First-principles data

Calculations on YAlSi (space group Cmcm) with DFT (r2SCAN) yield an energy of formation of -0.7 eV/atom. Calculations on Sc(SCN)S (space group P4/nmm) with r2SCAN+rVV10 yield an energy of formation of -0.9 eV/atom. Calculations on CuZn2AlS4 (space group I-42m) with hybrid DFT (HSE06) yield an energy of formation of -1.0 eV/atom. Calculations on Cd7Se6Cl2 (space group P-4m2) with r2SCAN+rVV10 yield an energy of formation of -0.8 eV/atom. Calculations on ScTeI (space group Pmmn) with vdW-DF3-opt2 yield an energy of formation of -1.3 eV/atom. With DFT (r2SCAN), we obtain for Ir2BeB2 (space group I4/mmm) an energy of formation of -0.2 eV/atom. Calculations on Rb2KPtH3 (space group P4/mmm) with r2SCAN+rVV10 yield an energy of formation of -0.3 eV/atom. Calculations on FeSi-type ruthenium monosilicide with DFT (r2SCAN) yield an energy of formation of -0.7 eV/atom. When RuSi (phase not stated) is measured, the formation enthalpy is -67 kJ/mol, or -0.347 eV/atom (298 K). Calculations on Ni3ZnAlGe (space group P-6m2) (no spin) with DFT (r2SCAN) yield an energy of formation of -0.3 eV/atom. Calculations on Mg2SbN3 (space group C2/m) with DFT (r2SCAN) yield an energy of formation of -0.5 eV/atom. Calculations on AgSe2 (space group Pa-3) with DFT (r2SCAN) yield an energy of formation of -0.1 eV/atom. Calculations on La5ScAl2 (space group Amm2) with DFT (PBEsol) yield an energy of formation of -0.2 eV/atom.